Computed values

| crystal | symmetry | case | theory | result |
|---|---|---|---|---|
| WMoIrAg | - | thin film exposing the (001) face, slab thickness of about 10 Å, indexed in the ordered cell, Mo atoms nearest the surface replaced with Ru | hybrid DFT (HSE06) | N(E) within ~0.2 eV of EF 0.790 states/eV per atom |
| PdAg4Sn | - | (100) film, about 9 Å thick (on the ordered crystal's own axes), with Cu for the outermost Ag | DFT-PBEsol | N(E) within ~0.2 eV of EF 0.425 states/eV per atom |
| Ti5Sn | - | thin film exposing the (100) face, around 8 Å in thickness | HISS | N(E) within ~0.2 eV of EF 0.472 states/eV per atom |
| SrLa2Cu6(10-10) surface | #191 | 6.4 Å thick film | DFT-PBEsol | N(E) within ~0.2 eV of EF 0.886 states/eV per atom |
| zircon-type LuCrO4(110) surface | - | 4.9 Å thick film | DFT-PBEsol | N(E) within ~0.2 eV of EF 0.555 states/eV per atom; spin polarization near EF 99.98 %; maximum site-projected spin moment 0.763 μB |
| Ru2PtGa3(101) surface | #123 | 8.6 Å thick film | DFT-PBEsol | N(E) within ~0.2 eV of EF 0.585 states/eV per atom |
| TiPt2 | - | thin film exposing the (010) face, around 8 Å in thickness | v2-sregTM | N(E) within ~0.2 eV of EF 1.089 states/eV per atom |
| Hf8Sn(100) surface | #139 | 14.2 Å thick film | DFT-PBEsol | N(E) within ~0.2 eV of EF 1.122 states/eV per atom |
| Ta2NbMo3(110) surface | #123 | 9.0 Å thick film | DFT (r2SCAN) | N(E) within ~0.2 eV of EF 0.822 states/eV per atom |
| MgZrNi2 | - | thin film exposing the (110) face, ca. 9 Å thick, outermost magnesium exchanged for zinc | DFT (r2SCAN) | N(E) within ~0.2 eV of EF 0.679 states/eV per atom |
| Hf2WSi2(101) surface | #127 | 13.0 Å thick film | HISS | N(E) within ~0.2 eV of EF 0.313 states/eV per atom |
| SrCuIn3 | #107 | - | optPBE-vdW | N(E) within ~0.2 eV of EF 0.389 states/eV per atom |